Simulation summary

Task: estimate the r2SCAN + spin-orbit coupling result for Ba$_4$Pt$_3$O$_9$ (P1).
Answer: valence spin splitting 20 meV, valence spin splitting coefficient α 0.17 eV Å and conduction spin splitting 0.00 meV

Q: What does r2SCAN + spin-orbit coupling give for C$_{12}$H$_7$Cl$_3$ (P$\bar{1}$)?
A: The valence spin splitting is 0.00 meV, the valence spin splitting coefficient α is 0.00 eV Å, the conduction spin splitting is 0.00 meV and the conduction spin splitting coefficient α is 0.00 eV Å.

Q: What does r2SCAN + spin-orbit coupling give for GeSb$_4$Se$_7$ (P$\bar{3}$m1)?
A: The valence spin splitting is 0.00 meV, the valence spin splitting coefficient α is 0.00 eV Å, the conduction spin splitting is 0.00 meV and the conduction spin splitting coefficient α is 0.00 eV Å.

Task: estimate the r2SCAN + spin-orbit coupling result for C$_8$H$_{12}$Br$_2$O (P$\bar{1}$).
Answer: valence spin splitting 0.00 meV, valence spin splitting coefficient α 0.00 eV Å, conduction spin splitting 0.00 meV and conduction spin splitting coefficient α 0.00 eV Å

Task: estimate the r2SCAN + spin-orbit coupling result for NaInOS (Pmc21).
Answer: valence spin splitting 0.00 meV and conduction spin splitting 0.00 meV

Q: What does r2SCAN + spin-orbit coupling give for Sr$_2$InO$_3$Br (P4/nmm)?
A: The valence spin splitting is 0.00 meV, the valence spin splitting coefficient α is 0.00 eV Å, the conduction spin splitting is 0.00 meV and the conduction spin splitting coefficient α is 0.00 eV Å.

Q: What does r2SCAN + spin-orbit coupling give for CsNaCeBr6 (P-31c)?
A: The valence spin splitting is 0.00 meV, the valence spin splitting coefficient α is 0.00 eV Å, the conduction spin splitting is 0.00 meV and the conduction spin splitting coefficient α is 0.00 eV Å.

Task: estimate the r2SCAN + spin-orbit coupling result for Li2Sn(OH)6·2H2O (P21/c).
Answer: valence spin splitting 0.00 meV, valence spin splitting coefficient α 0.00 eV Å, conduction spin splitting 0.00 meV and conduction spin splitting coefficient α 0.00 eV Å

Task: estimate the r2SCAN + spin-orbit coupling result for SrNi(CN)$_4$·5H$_2$O (C2/m).
Answer: valence spin splitting 0.00 meV, valence spin splitting coefficient α 0.00 eV Å, conduction spin splitting 0.00 meV and conduction spin splitting coefficient α 0.00 eV Å

Q: What does r2SCAN + spin-orbit coupling give for ordered Ca$_3$As$_{1.5}$P$_{0.5}$ (P2$_1$/c)?
A: The valence spin splitting is 0.00 meV, the valence spin splitting coefficient α is 0.00 eV Å, the conduction spin splitting is 0.00 meV and the conduction spin splitting coefficient α is 0.00 eV Å.

Q: What does r2SCAN + spin-orbit coupling give for Fr$_2$ZnGe (Cmcm)?
A: The valence spin splitting is 0.00 meV, the valence spin splitting coefficient α is 0.00 eV Å, the conduction spin splitting is 0.00 meV and the conduction spin splitting coefficient α is 0.00 eV Å.

Task: estimate the r2SCAN + spin-orbit coupling result for C$_{11}$H$_9$N$_5$OS (P$\bar{1}$).
Answer: valence spin splitting 0.00 meV, valence spin splitting coefficient α 0.00 eV Å, conduction spin splitting 0.00 meV and conduction spin splitting coefficient α 0.00 eV Å